Computed values

Compound	Symmetry	Case	Functional	Lattice strain perpendicular to the (0001) planes [%]
Zr6TiN7	R-3m	+1% biaxial strain in the (0001) plane	LDA	-0.871
MoW2NbS8	P3m1, No. 156	ε_biax = -3% in the (0001) plane	PBE+D3(BJ)	0.962
Hf2NbO6	P-3m1	+1.5% biaxial strain in the (0001) plane	r²SCAN	-1.924
V2TaMoS8	P-6m2	+1.5% biaxial strain in the (0001) plane	PBE+D3(BJ)	-0.647
Ni3IrSi8	R-3m, No. 166	ε_biax = -1.2% in the (0001) plane	GGA-PBE	1.032
Hf3Te4	R-3m, No. 166	ε_biax = -0.75% in the (0001) plane	PBE+D3(BJ)	0.353
Li2TaOsO6	R3	+1.2% biaxial strain in the (0001) plane	GGA-PBE	-0.981
In8TeSSe6	R3m, No. 160	ε_biax = -3% in the (0001) plane	PBE+D3(BJ)	2.178